DFT results

We ran r²SCAN on the 7 In atoms in amorphous phase of In-Ga-Zn-O with 1:3:6 cation stoichiometry (quenched sample no. 5, free of defects) (remark: not checked against measurements; a learned potential made the glass) and found that its standard deviation over atoms of the initial-state In 1s shift is 0.28 eV, its lowest initial-state In 1s binding-energy shift (relative to their mean) is -0.44 eV and its highest initial-state In 1s binding-energy shift (relative to their mean) is 0.45 eV.